PdAu6In2 [C2/m] | SevenNet-l3i5 (machine-learned potential) | formation energy -0.2 eV/atom